Simulation summary

crystal	case	method	remark	reverse Ea relative to isolated adsorbed products [eV]
NH3* → NH2* + H* on Mo(110) already carrying 12.5 × 10¹⁴ CO/cm²	supercell area of 1.12 nm²	RPBE//rev-vdW-DF2	the products may have a lower form, or attract	0.87